Simulation summary

Within DFT (LDA), molybdenum-site vanadium (site 4 of 4) in trigonal ordered MoS1.25Te0.75 [P3m1, No. 156] (1 in 16) (remark: doubtful) is found to have a net spin magnetic moment per cell of 0.000 μB and a max. atomic spin moment ms of 0.000 μB.
Within DFT (r2SCAN), Pb5CdTe6 [C2/m] is found to have a volume of 33.8 A^3/atom.
Within HSE03, silicon-site tin in orthorhombic Ba2SiO4 [Pnma, No. 62] (1 in 4) is found to have a calculated maximum gap around the Fermi energy of 4.916 eV and a calculated energy of the lowest unoccupied state relative to the highest occupied state of 4.916 eV.
Nitrogen-site phosphorus (next to 3 Hf and 3 Zr) in trigonal Zr2HfCN2 [P3m1, No. 156] (1 in 8) was studied in DFT (r2SCAN), where its density of states within about 0.4 eV of the Fermi energy equals 0.286 states/eV per atom.